Computed values

We ran r2SCAN+rVV10 on SiHCl3/W(110), clean surface (non-dissociative adsorption, θ = 0.88 nm⁻²) (remark: at best metastable, as a reacted form is lower in r2SCAN+rVV10) and found that its shortest Cl-W bond length between adsorbate and surface is 2.80 Å, its largest Si-Cl bond length change, adsorbed minus free molecule is 0.017 Å and its largest Si-H bond length change, adsorbed minus free molecule is 0.002 Å.